Computed values

vdW-DF2 predicts that HCl adsorbed on TiN(111), with a full layer of NH in the places of the next N (coverage 1.08 per nm², intact) (remark: not checked against measurements; an idealized termination; at best metastable, as a reacted form is lower in r2SCAN+rVV10) has a ΔE_ads (negative means binding) of -0.26 eV. rev-vdW-DF2 gives adsorbed O2 on tetragonal MoSi2(112) (Si termination, 7.3 O/nm² preadsorbed) (lateral cell area: 1.24 nm²) (remark: this method missed its lab check on clean surfaces; the surface itself rearranges; the layer rearranges into a lower form than its reference; an adsorbed state may be short-lived; it may split as it lands; the layer has a lower arrangement that the search missed; may include a further rebuilding of the surface) a binding energy to the surface (negative if bound) of -3.67 eV. optB88-vdW//rev-vdW-DF2 predicts that H2 adsorbed on the Mo(110) surface precovered with 4.5 × 10^14 N(CH3)2/cm² (lateral cell area: 1.12 nm²) (remark: the same calculation in rev-vdW-DF2 missed its lab check on clean surfaces; it may split as it lands) has a binding energy to the surface (negative if bound) of -0.08 eV. RPBE-D3//r²SCAN+rVV10 predicts that BuSH adsorbed on amorphous SiO2 with 4.1 F per nm² (coverage 0.69 × 10¹⁴ cm⁻², molecular state) (remark: not checked against measurements; one small patch, and a learned potential made the glass; the surface is metastable, as it has a lower form) has a ΔE_ads (negative means binding) of -0.57 eV. r²SCAN+rVV10 predicts that Mo(C6H6)2 on mono-H-terminated Si(100)-(2×1), both dimer atoms carrying one H each (coverage 0.85 × 10¹⁴ cm⁻², molecular state) (remark: not checked against measurements; the gap nearly closes, so it's sensitive to the cell and method) has a ΔE_ads (negative means binding) of -0.59 eV. rev-vdW-DF2//r²SCAN+rVV10 predicts that ZrCp(NMe2)3 adsorbed on β-Si3N4(0001) with 6.0 OH and 6.0 NH per nm² (coverage 0.67 × 10¹⁴ cm⁻², molecular state) (remark: not checked against measurements; the surface is metastable, as it has a lower form; at best metastable, as a reacted form is lower in r2SCAN+rVV10) has a ΔE_ads (negative means binding) of -0.61 eV. rev-vdW-DF2//r²SCAN+rVV10 gives SnCl4 adsorbed on the clean anatase TiO2(101) surface (coverage 0.86 × 10¹⁴ cm⁻², molecular state) (remark: not checked against measurements) a ΔE_ads (negative means binding) of -1.22 eV. RPBE-D3//r²SCAN+rVV10 predicts that SiF4 adsorbed on OH-terminated 4H-SiC(0001), with one OH on each top Si atom (coverage 1.02 × 10¹⁴ cm⁻², molecular state) (remark: not checked against measurements; an idealized termination) has a ΔE_ads (negative means binding) of -0.23 eV. RPBE-D3//r²SCAN+rVV10 predicts that Al(iPr)3 adsorbed on hydroxylated α-Al2O3(0001), with 15.3 bridging OH per nm² (coverage 0.73 × 10¹⁴ cm⁻², molecular state) (remark: not checked against measurements) has a ΔE_ads (negative means binding) of -1.50 eV. rev-vdW-DF2//r²SCAN+rVV10 predicts that (3-dimethylaminopropyl)dimethylindium adsorbed on hydroxylated β-Ga2O3(010), with 5.8 terminal OH and 5.8 bridging OH per nm² (coverage 0.73 × 10¹⁴ cm⁻², molecular state) (remark: not checked against measurements; partly dissociated, with a bond stretched by over 18%; a bond of the surface opens) has a ΔE_ads (negative means binding) of -1.38 eV. r²SCAN+rVV10 predicts that Ti(OiPr)4 adsorbed on bare monoclinic HfO2(-111) (coverage 0.57 × 10¹⁴ cm⁻², molecular state) (remark: not checked against measurements) has a ΔE_ads (negative means binding) of -3.94 eV. optB88-vdW//rev-vdW-DF2 predicts that N2H4 adsorbed on Ru(0001) (remark: the same calculation in rev-vdW-DF2 missed its lab check) has a binding energy to the surface (negative if bound) of -1.68 eV and a ΔE_form (ref. NH3(g) and H2(g)) of 0.21 eV. r²SCAN+rVV10//rev-vdW-DF2 gives the cyclo-CH2CH2CH2CH2CHCH adsorption structure on Cu(111) (remark: the same calculation in rev-vdW-DF2 missed its lab check) a binding energy to the surface (negative if bound) of -0.83 eV and a ΔE_form (ref. CH4(g) and H2(g)) of 5.09 eV. RPBE-D3//r²SCAN+rVV10 predicts that atomic Cl adsorbed on hydroxylated monoclinic ZrO2(-111), with 2.3 terminal OH, 2.3 bridging OH and 2.3 H2O per nm² (coverage 0.75 per nm²) (remark: not checked against measurements) has a ΔE_ads (negative means binding) of -1.13 eV and a ΔE_ads relative to ½ Cl2(g) of 0.16 eV. rev-vdW-DF2//r²SCAN+rVV10 predicts that In(NMe2)3 adsorbed on hydroxylated bixbyite In2O3(111), with 3.4 bridging OH per nm² (coverage 0.56 × 10¹⁴ cm⁻², molecular state) (remark: not checked against measurements; counts from the monomer, though the vapour can be largely dimers; at best metastable, as a reacted form is lower in r2SCAN+rVV10; a bond of the surface opens) has a ΔE_ads (negative means binding) of -2.63 eV. HSE06-D3//r²SCAN+rVV10 predicts that a freestanding WSe2 monolayer with adsorbed HCl (coverage 0.66 × 10¹⁴ cm⁻², molecular state) (remark: not checked against measurements) has a ΔE_ads (negative means binding) of -0.25 eV. rev-vdW-DF2//r²SCAN+rVV10 predicts that a freestanding MoS2 monolayer with adsorbed WCl5 (coverage 0.72 × 10¹⁴ cm⁻², molecular state) (remark: not checked against measurements) has a ΔE_ads (negative means binding) of -0.45 eV. r²SCAN+rVV10 predicts that HfCl4 on H-terminated Ge(111), all top-layer Ge dangling bonds capped by H (coverage 0.80 × 10¹⁴ cm⁻², molecular state) (remark: not checked against measurements) has a ΔE_ads (negative means binding) of -0.42 eV. RPBE-D3//r²SCAN+rVV10 predicts that In(CH3)3 adsorbed on the clean GaN(10-10) surface (coverage 1.01 × 10¹⁴ cm⁻², molecular state) (remark: not checked against measurements; at best metastable, as a reacted form is lower in r2SCAN+rVV10) has a ΔE_ads (negative means binding) of -1.38 eV. vdW-DF2 gives benzotriazole adsorbed on bare NiAl(110) (coverage 1.08 × 10¹⁴ cm⁻², molecular state) (remark: the same calculation in r2SCAN+rVV10 missed its lab check) a ΔE_ads (negative means binding) of -0.58 eV. r²SCAN+rVV10//rev-vdW-DF2 predicts that CH3Cl adsorbed on Rh(211) (remark: the same calculation in rev-vdW-DF2 missed its lab check; the slab's lower magnetic state isn't used) has a binding energy to the surface (negative if bound) of -1.05 eV and a formation energy relative to CH4(g), HCl(g) and H2(g) of -0.11 eV. rev-vdW-DF2//r²SCAN+rVV10 gives HF on the OH/H-terminated Si0.5Ge0.5(100) surface (OH on each dimer's Si, H on its Ge, on alternate sides of the row) (coverage 0.82 × 10¹⁴ cm⁻², molecular state) (remark: not checked against measurements; one random arrangement of the alloy) a ΔE_ads (negative means binding) of -0.67 eV. r²SCAN+rVV10 gives AlMe2(OiPr) adsorbed on Ir(111), with a quarter layer of O in fcc hollows (2×2) (coverage 0.98 × 10¹⁴ cm⁻², molecular state) (remark: not checked against measurements; counts from the monomer, though the vapour can be largely dimers; at best metastable, as a reacted form is lower in r2SCAN+rVV10) a ΔE_ads (negative means binding) of -2.42 eV. r²SCAN+rVV10//rev-vdW-DF2 gives AlH2(acetylacetonate) adsorbed on Al/Co-terminated CoAl(110) (acac: acetylacetonate) (remark: the same calculation in rev-vdW-DF2 missed its lab check; some starts fell apart, so it may be short-lived; the slab's lower magnetic state isn't used) a binding energy to the surface (negative if bound) of -4.02 eV and a formation energy (reference phases: Al(s), CH4(g), H2O(g), H2(g)) of 0.90 eV.